Computed values

Crystal  Symmetry  Method  Result  experimental value
orthorhombic AgZnIn₂  Amm2, No. 38  r2SCAN  calculated band gap 0.00 eV  -
trigonal CAS2 (CaAl₂Si₂O₈)  P3̄, No. 147  RPA@r2SCAN  formation energy -3.30 eV per atom  CaAl2Si2O8 (anorthite, P-1): formation enthalpy -1009.2 kcal/mol, or -3.3664 eV/atom (298 K)